[r²SCAN+rVV10] Mg2HgSe3 (space group Cc), neutral Se vacancy, Se-rich: defect formation energy = 2.41 eV
[DFT (r2SCAN)] Sc2TeS (space group R3m), neutral vacant S site, S-rich growth conditions: defect formation energy = 4.98 eV
[hybrid DFT (HSE06)] LiCd2InS4 (space group I-42m), neutral S vacancy, S-rich: defect formation energy = 2.75 eV
[DFT (r2SCAN)] La(HCO2)3 (space group R3m), neutral La vacancy, La-rich: defect formation energy = 12.29 eV
[DFT (r2SCAN)] NbNiSi (space group Pnma), neutral vacant Ni site, Ni-rich growth conditions: defect formation energy = 1.95 eV
[DFT (r2SCAN)] Cu2CdSiSe4 (space group I-42m), neutral vacant Cu site, Cu-rich growth conditions: defect formation energy = 0.17 eV
[hybrid DFT (HSE06)] GaBO3 (space group P3121), neutral vacant O site, O-rich growth conditions: defect formation energy = 4.86 eV
[DFT (r2SCAN)] SrLaAlO4 (space group I4mm), neutral vacant Al site, Al-rich growth conditions: defect formation energy = 12.41 eV